DFT results

[ωB97M-V/SMD//B3LYP-D4] second transition state in the aqueous cleavage of the Si-H bond of Si(SiH3)3-H (a cluster model of silicon) by OH⁻, 4 further explicit waters, etchant at 1 mol/L, associative path; at this point: Si-H breaks and H transfer: Wiberg bond index (WBI) for the Si-H bond to the departing group = 0.14, intrinsic atomic orbital (IAO) charge on the Si center = 0.47 e, IAO-derived partial atomic charge on the H being displaced = -0.28 e